DFT results

Calculations on interstitial Ru inside the layer in free-standing monolayer 2H-WS2 with HSE06 hybrid DFT (remark: the same atoms are lower as another defect; a hybrid suits the metal reservoir poorly; not checked against measurements) yield a formation energy when neutral (from hcp Ru) of 5.62 eV. With HSE06 hybrid DFT, we obtain for substrate-free 1L 2H-WSe$_{2}$ with one As adatom (remark: the same atoms are lower as another defect; not checked against measurements) a formation energy when neutral (from solid As) of 2.70 eV. With r2SCAN+rVV10, we obtain for the Zn-on-B substitutional defect paired with a neighbouring H adatom in unsupported monolayer h-BN (remark: depends on the cell's size; not checked against measurements) a formation energy when neutral (from hcp Zn, H2 gas and α-B) of 5.08 eV. With HSE06 hybrid DFT, we obtain for the P-on-S substitutional defect in suspended monolayer 2H-MoS$_{2}$ subjected to 4% equibiaxial tension (remark: a lower bound, as the guest's own compounds aren't counted; not checked against measurements) a formation energy when neutral (Mo-rich, with P from black P) of 0.39 eV and a formation energy when neutral (S-rich, with P from black P) of 1.78 eV.